First-principles data

Within GGA-PBEsol, RuCo2Ga (Fm-3m) (remark: without LO-TO splitting) is found to have a highest zone-center phonon frequency of 234 cm⁻¹.
Within HSE, Ge$_{5}$S$_{2}$Se$_{3}$ (I4/mmm) (remark: doubtful: the gap is so narrow that the bands may be inverted) is found to have a hole mass (harmonic mean over directions) of 0.052 m_e.